Calculated properties

r2SCAN meta-GGA predicts that HfCu₃S₄ [I-42m, no. 121] has a theoretical density of 5.356 g/cm³, an average nearest-neighbor distance ⟨d_NN⟩ of 2.308 angstrom, a lattice constant a of 5.350 angstrom, a cell length c of 10.77 angstrom and a ⟨d⟩ from the Hf site to its 4 NNs of 2.408 angstrom.
PET-MAD-S 1.6 (machine-learned potential) predicts that YTlSTe [R3m] (remark: without LO-TO splitting) has a maximum zone-center phonon frequency (no LO-TO splitting) of 216 cm-1.
r2SCAN+SOC gives WC-type ZrS an electronic density of states near the Fermi level (within about 0.2 eV) of 0.082 states/eV per atom.
N12 gives Sn₄MgS₅ [R-3m, no. 166] a calculated E_gap of 0.00 eV.
SCAN+rVV10 gives Cd₂MgS₂Se [Imm2, no. 44] a V/N of 25.2 Å³ per atom.
r2SCAN meta-GGA predicts that Ti₂AuAg₃ [P4mm, no. 99] (using the Sc₂AuAg₃ cell parameters) has an electronic density of states near the Fermi level (within about 0.2 eV) of 0.575 states/eV per atom, a near-E_F spin polarization of 37.08 % and a max. atomic spin moment m_s of 0.723 μ_B.
HSE06 hybrid DFT predicts that CeCuOTe [P4/nmm, no. 129] has a max. atomic spin moment m_s of 0.929 μ_B.
r2SCAN meta-GGA predicts that Hf₂O [P-3m1, no. 164] (remark: without LO-TO splitting) has a maximum zone-center phonon frequency (no LO-TO splitting) of 420 cm-1.
optB86b-vdW predicts that Sn₃SiGe₄ [Cm, no. 8] (at 0.5 GPa) has an electronic density of states near the Fermi level (within about 0.2 eV) of 0.106 states/eV per atom.
DFT (PBEsol) gives In₂AlGaS₄ [C2, no. 5] a formation energy from the elements of -0.68 eV atom⁻¹.
PBEsol+SOC predicts that Ti₂PdRhZn₂In₂ [P-4m2, no. 115] has a calculated E_gap of 0.00 eV.
r2SCAN+D3(BJ) predicts that KRbCdFCl3 [Imm2] has an electron effective mass of 0.48 m0.
DFT-LDA predicts that Ba2AlTaO6 [Fm-3m] has a calculated E_gap of 3.60 eV.
r2SCAN meta-GGA predicts that MgBePb2As4 [I-4] (remark: without LO-TO splitting) has a maximum zone-center phonon frequency (no LO-TO splitting) of 487 cm-1.
mBJ predicts that BaZrN2O8 [P-3m1] has a calculated minimum direct band gap of 4.117 eV.
r2SCAN meta-GGA gives Li₃O [P-31m, no. 162] a V/N of 14.7 Å³ per atom.
PET-OMat-S (machine-learned potential) predicts that KCoS2 [R3m] has a Hill shear modulus of 35.37 GPa, an E_Hill of 89.18 GPa, an elastic stiffness coefficient c11 of 122.9 GPa, an elastic stiffness coefficient c12 of 47.26 GPa, an elastic stiffness coefficient c13 of 28.77 GPa and an elastic stiffness coefficient c33 of 107.6 GPa.
r2SCAN meta-GGA gives Hf2B [R-3m] a V/N of 16.2 Å³ per atom.
DFT (PBEsol) predicts that Be₃CdZn₃Te₇ [R3m, no. 160] has an orientationally averaged effective hole mass (harmonic average) of 0.380 m0, a Hill shear modulus of 26.26 GPa, an E_Hill of 67.40 GPa, an elastic stiffness coefficient c11 of 88.36 GPa and an elastic stiffness coefficient c12 of 32.34 GPa.
vdW-DF gives Hf₄SnC₂Se [P-6m2, no. 187] a calculated E_gap of 0.00 eV.
r2SCAN+D3(BJ) predicts that HfSSe [P3m1, no. 156] (at 1 GPa) (remark: without LO-TO splitting) has a maximum zone-center phonon frequency (no LO-TO splitting) of 329 cm-1.
r2SCAN meta-GGA predicts that Mg₃ZnSe₄ [P-43m, no. 215] has a κ_l,avg (300 K) of 16.11 W/m-K and an average lattice thermal conductivity of the isotopically pure crystal at room temperature of 17.22 W/m-K.
PBEsol+DMFT gives NiZrF6 [Fm-3m] (+1.5% biaxial strain in the (001) plane) a highest long-lived on-site d-electron moment in the paramagnetic (PM) phase of 1.937 μ_B and a maximum equal-time d-shell moment of 1.953 μ_B.
Experimentally, CdAs2 (I4122) has a formation enthalpy of -4.2 kcal/mol, or -0.0607 eV/atom (298 K). DFT-LDA predicts that CdAs₂ [P4₃2₁2, no. 96] has a formation energy from the elements of -0.02 eV atom⁻¹.
r2SCAN meta-GGA gives EuNi₃ [R-3m, no. 166] a magnetization M of 1.51 μB per atom.
HSE06+D3 predicts that AuPS₂ [Pm, no. 6] (+2% (100) biaxial strain, out-of-plane dimension fixed) has a softest optical mode frequency at q = 0 (negative if unstable) of 106.6 cm-1.
rMS-RPBEl gives Sn₂SSeTe₂ [P3m1, no. 156] an electronic density of states near the Fermi level (within about 0.2 eV) of 0.379 states/eV per atom.
GFN1-xTB (tight binding) gives Al4PAs3 [Pmm2] a bulk elastic modulus of 68 GPa.
r2SCAN meta-GGA gives BiTlF₆ [R-3, no. 148] (+1.2% (10-10) biaxial strain) (remark: without LO-TO splitting) a maximum zone-center phonon frequency (no LO-TO splitting) of 508 cm-1.
r2SCAN+rVV10 predicts that Pd4Au4Ge [I4/mmm] has an electronic density of states near the Fermi level (within about 0.2 eV) of 0.373 states/eV per atom.
DFT (PBEsol) predicts that RbLi₂ScAs₂ [P-3m1, no. 164] has an elastic stiffness coefficient c13 of 18.81 GPa, an elastic stiffness coefficient c33 of 50.32 GPa, an elastic stiffness coefficient c44 of 18.27 GPa, a Poisson's ratio (Hill) of 0.224, a polycrystalline longitudinal elastic wave velocity v_l of 4.293 km s⁻¹ and a polycrystalline transverse sound velocity of 2.561 km s⁻¹.
HSE12+SOC predicts that WNi₂Al [P4/mmm, no. 123] has a calculated E_gap of 0.00 eV.